First-principles data

Q: What does r2SCAN+rVV10 give for the reaction C2H4(g) → C2H4* (addition to dangling bonds; one C atom bonds to each site) at the two atoms of one dimer (bare Si and bare Si) on otherwise H-covered 3C-SiC(001)-2×1 (1.52 nm² cell) (remark: not checked against measurements; its electronic state is in doubt; one of the step's bonds has already formed)?
A: The adsorption energy before reaction (negative if bound) is -1.22 eV.

Task: estimate the DD-r2SCAN result for a defect pair of a W-for-Hf substitution and a missing O atom (W(Hf)–v(O)) in monoclinic hafnium oxide (P2_1/c) (O site with Hf coordination number 4 and average bond distance 2.20 Å, supercell moment 2 μB for charge +2, 1 μB for charge +1, metastable atomic arrangement for charge +2) (remark: the host also self-traps holes; such values missed their lab check).
Answer: emission width at 0 K (hole capture at charge +1) 0.48 eV

Task: estimate the DFT (r2SCAN) result for diffusion of interstitial vanadium in TaB2 (tantalum diboride) (P6/mmm).
Answer: Bader charge of V (at the transition state) 0.55 e, magnetic moment of V (at the transition state) 0 μB, relaxation volume (at the transition state) 21.1 Å³, shortest V-B distance (at the transition state) 2.00 Å and shortest V-Ta distance (at the transition state) 2.10 Å

Q: What does hybrid DFT (HSE06) give for a defect pair of a Ga-for-In substitution and a N-for-O substitution (Ga(In)–N(O)) in cubic indium oxide (charge 0, spin 1/2, on the In site with 6 O at a mean 2.19 Å, about C1 symmetry, nucleus: O with 4 In at 2.15 to 2.22 Å, 2.88 Å from the atom with the most spin)?
A: The isotropic ¹⁷O hyperfine coupling a is -8.09 MHz, the axial ¹⁷O hyperfine coupling b (A∥ = a + 2b) is -5.19 MHz, the quadrupole coupling eQVzz/h of ¹⁷O is 1.16 MHz, the field-gradient asymmetry η is 0.12, the net spin on the atom (in its Voronoi cell) is 0.028 electrons and the net s spin on the atom (in its PAW sphere) is 0.001 electrons.

Q: What does DFT (LDA) give for the polar Pca2₁ phase of HfO2 with 3.12 cat.% Al and 3.12 cat.% P (unstressed, one Hf30AlPO64 special quasi-random structure, single-domain, long axis labelled 1, positive 3 along the polarization relative to the fluorite parent phase) (remark: not checked against measurements; a more distorted form of the stress-free polar phase is lower)?
A: The piezoelectric constant e33 is -1.43 C/m², the piezoelectric constant e31 is -1.67 C/m², the piezoelectric constant e32 is -1.51 C/m², the piezoelectric constant e15 is -0.19 C/m² and the piezoelectric constant e24 is 0.82 C/m².

Q: What does DFT (r2SCAN) give for a defect pair of an Al-for-Si substitution and an O-for-N substitution (Al(Si)–O(N)) in β-silicon nitride (N sublattice position coordinated by 3 Si atoms, mean separation 1.73 Å, total spin magnetization 1 μB (charge state -1), 0 μB (charge state -2)) (remark: one charge is never the lowest (negative U); the pair isn't bound at some charges; this method missed its lab check)?
A: The transition level above valence band (-1/-2) is 3.60 eV and the transition level below conduction band (-1/-2) is 1.39 eV.

Q: What does HSE06 on r2SCAN geometries give for a Ga atom (bonded to 5 O; to 4 O without the defect; 3.11 Å from the defect) at an O vacancy (charge +2; the missing O was bonded to 4 Ga; nearest metals Ga at 2.0 Å, Ga at 2.1 Å, Ga at 2.5 Å, Ga at 2.7 Å and Ga at 3.1 Å) in amorphous Ga2O3 (a-Ga2O3) (remark: such values missed their lab check; a learned potential made the glass)?
A: The quadrupole coupling C_Q of ⁷¹Ga is 13.4 MHz.

Task: estimate the PBEsol ΔSCF on r2SCAN+rVV10 geometries result for a C atom (bonded to 3 H and Al, and to Ge of the surface) of intact adsorbed AlMe3 on clean Ge(100)-p(2×2) surface with asymmetric dimers (θ = 0.78 nm⁻²) (remark: its lab check passed, but had no case like this; at best metastable, as a reacted form is lower).
Answer: core-level C 1s binding energy (from the vacuum level of the adsorbate-free surface, calibrated to one measured line) 289.28 eV

Q: What does PBEsol on rescaled r2SCAN geometries give for an extra C atom in amorphous W4N (in one cell, at the most stable site, with nearby atoms W 2.09, W 2.17, W 2.18, W 2.28, W 2.33, W 2.37, W 2.43 Å away, without zero-point energy) (remark: not checked against measurements; a cell of the glass isn't fully settled; a learned potential made the glass)?
A: The solution energy at the most stable site (per atom, from diamond) is -0.87 eV.

Task: estimate the ωB97M-V without VV10//ωB97X-D3(BJ) result for gaseous Mo(CO)5(NMe3) (name: pentacarbonyl(trimethylamine)molybdenum).
Answer: dipole moment 6.10 D

Q: What does DFT (r2SCAN) give for an O atom (bonded to 3 Ga; 3.82 Å from the defect) at interstitial H (charge +1; as a hydroxyl; nearest metals Zn at 2.2 Å, Ga at 2.3 Å, Zn at 2.4 Å, Zn at 2.6 Å and Ga at 2.6 Å) in amorphous Ga-Zn oxide (Ga:Zn = 1:1) (remark: such values missed their lab check; a learned potential made the glass)?
A: The quadrupole coupling C_Q of ¹⁷O is 5.90 MHz and the field-gradient asymmetry η is 0.42.

Q: What does r2SCAN+rVV10 give for MgCp2 adsorbed on amorphous Al2O3 with 7.2 F per nm² (coverage 0.90 per nm², intact) (remark: partly dissociated, with a bond stretched by over 18%; one small patch, and a learned potential made the glass; the surface is metastable, as it has a lower form; a bond of the surface opens)?
A: The deformation energy of the surface is 2.55 eV, the deformation energy of the adsorbate is 1.86 eV, the interaction energy of the deformed adsorbate and surface is -6.17 eV and the nonlocal dispersion term of the adsorption energy is -0.51 eV.

Task: estimate the hybrid DFT (HSE06) result for a defect pair of antisite Ga on the As sublattice and a Si-for-As substitution (Ga(As)–Si(As)) in cubic gallium arsenide (charge +1, spin 1, about Cs symmetry, nucleus: As with 4 Ga at 2.43 to 2.47 Å, 4.03 Å from the atom with the most spin, mean of 2 alike) (remark: the ground state is unsure; the isotropic part lacks core polarization; in a test radical the isotropic part was over 25% off the all-electron value).
Answer: isotropic ⁷⁵As hyperfine coupling a 12.2 MHz and axial ⁷⁵As hyperfine coupling b (A∥ = a + 2b) 9.07 MHz

Task: estimate the HSE06 on r2SCAN geometries result for an O atom (bonded to 1 In and 3 Zn; 2.86 Å from the defect) at an O vacancy holding two H (charge 0; as two H on metals; the missing O was bonded to 1 In, 1 Ga and 1 Zn; nearest metals Ga at 1.7 Å, Zn at 2.0 Å, In at 2.6 Å, Zn at 3.0 Å and In at 3.6 Å) in InGaZnO4 in a low-density amorphous state at 5.24 g/cm³ (remark: such values missed their lab check; a learned potential made the glass; includes a lasting rearrangement of the glass).
Answer: quadrupole coupling C_Q of ¹⁷O 2.97 MHz

Q: What does RPBE//rev-vdW-DF2 give for the reaction Al(acac)(CH3)2* → Al(acac)(CH3)* + CH3* on Al/Cu-terminated η2-CuAl(001) (axes b < c < a) (acac: acetylacetonate) (remark: this method puts whole depositions too far uphill)?
A: The reaction energy (each species adsorbed separately) is -0.68 eV.

Task: estimate the optB88-vdW//rev-vdW-DF2 result for SiCl3 adsorbed on Ni-terminated δ-Ni2Si(100) (axes b < a < c) precovered with 2.9 PF3 per nm² (cell cross-section 1.05 nm^2) (remark: the same calculation in rev-vdW-DF2 missed its lab check on clean surfaces).
Answer: formation energy (against HCl(g), SiH4(g) and H2(g)) -4.02 eV and change in adsorption energy from the clean surface (positive if weaker) 0.02 eV